## ZrTiNb₂Mn₈ (space group P3m1)
LAK results
remark: doubtful: it includes the strain energy of another functional's geometry
mixing energy relative to ZrNbMn₄ and TiNbMn₄ in the P3̄m1 structure: 245.3 meV atom⁻¹